Calculated properties

Task: estimate the DFT (r2SCAN) result for Ta3Nb2Au in P4/mmm.
Answer: ⟨V_Bader⟩(Ta) 17.4 Å3, ⟨V_Bader⟩(Nb) 16.7 Å3 and ⟨V_Bader⟩(Au) 21.7 Å3

Q: What does r²SCAN+rVV10 shifted to the HSE06 gap give for C₈H₁₈N₃S₃V in P2₁?
A: The refractive index at 589 nm for light polarized along b is 1.91, the refractive index at 589 nm in a direction 31° from the a axis is 1.93 and the RI at 589 nm (32° from the c axis) is 2.11.

Task: estimate the DFT (r2SCAN) result for MgMoRu₂ intermetallic in Fm-3m.
Answer: formation enthalpy -0.10 eV atom⁻¹

Task: estimate the DFT (r2SCAN) result for Co₃RuAl₄ intermetallic in P4/mmm.
Answer: ⟨V_Bader⟩(Co) 17.8 Å3, ⟨V_Bader⟩(Ru) 21.5 Å3 and ⟨V_Bader⟩(Al) 5.1 Å3

Q: What does DFT (r2SCAN) give for Ti₄Mn₃Ga intermetallic in Pmmm?
A: The density of states at the Fermi level is 0.78 per eV per atom.

Task: estimate the DFT (r2SCAN) result for Fe₆PdPt₅ intermetallic in Immm.
Answer: compression modulus 210 GPa

Task: estimate the DFT (r2SCAN) result for TiFeSb (titanium iron antimonide) in F-43m.
Answer: ⟨V_Bader⟩(Ti) 11.8 Å3, ⟨V_Bader⟩(Fe) 15.6 Å3 and ⟨V_Bader⟩(Sb) 26.6 Å3

Task: estimate the DFT (r2SCAN) result for Ti₄Ru intermetallic in R-3m.
Answer: elastic modulus c11 236 GPa, elastic modulus c12 102 GPa, elastic modulus c13 93.8 GPa, elastic modulus c33 280 GPa, elastic modulus c44 70.0 GPa and elastic modulus c14 1.7 GPa

Task: estimate the r²SCAN+U result for iron aluminate in P1.
Answer: energy above the ground-state hull 14 meV atom⁻¹ and calculated density 4.26 g/cc
Experimentally, FeAl2O4 (hercynite, Fd-3m) has a density of 4.265 g/cm³ (X-ray density).

Task: estimate the r²SCAN with spin–orbit coupling result for BeAl2Se4 in I-4.
Answer: valence-band spin-splitting energy 0.00 meV and conduction band spin-splitting energy 0.00 meV

Task: estimate the DFT (r2SCAN) result for Y3Pd7Ge4 in C2/m.
Answer: density of states at the Fermi level 0.49 per eV per atom

Task: estimate the r²SCAN+U result for Mn₃V(PO₄)₆ in R3.
Answer: relative change in magnetic moment per unit volumetric strain, (dM/M)/(dV/V) 0.23 and incompressibility K 72.1 GPa